Within PBE+D3(BJ), the (0 1 0) surface of In3PSb2 (Imm2, #44) (film thickness 20.1 Å) is found to have an electron affinity of 4.33 eV.
Within rev-vdW-DF2, a 2D sheet of ordered ZrS0.5Se1.5 (Cm, #8) (1L nanosheet) is found to have an electron affinity of 5.37 eV.
A 2D sheet of SnCdCl6 was studied in HSE06, where its electron affinity equals 4.62 eV.
Within PBE, the (010) surface of SiGe (Imm2) (19.4 Å film, hydrogen-capped) is found to have an electron affinity of 3.88 eV.
The (1 0 1) surface of In2Ba3O6 (I4/mmm, #139) (film thickness 12.3 Å) was studied in rSCAN, where its electron affinity equals 3.26 eV.
The (11-20) surface of Al2NP (P3m1) (5.2 Å film) was studied in HSE06, where its electron affinity equals 3.63 eV.
The (0 1 0) surface of beta-silver(I) telluride (P21/c, #14) (film thickness 6.6 Å) was studied in PBEsol, where its electron affinity equals 4.36 eV.
Within PBE+D3, the (0 1 0) surface of In3AsSb2 (Imm2, #44) (film thickness 20.7 Å) is found to have an electron affinity of 4.42 eV.